Calculated properties

Formula, Symmetry, System, Theory, Result
Ag5Au6Sn, -, "slab cut parallel to the (010) plane, ~9 Å slab cut parallel to the {11-20} planes of the hexagonal parent structure", DFT-PBEsol, a-axis length 5.024 Å; b 9.628 Å; average nearest-neighbour interatomic distance 2.781 Å; thickness d from the bottommost to the topmost atom 7.118 Å
CuAs2Se, P3m1, "Fe substituting for Cu, 1 in 9", rVV10, a-axis length 3.838 Å; lattice parameter c 7.070 Å; mean dopant–neighbour distance over the 4 closest atoms 2.335 Å; relative change in volume per atom 0.606 %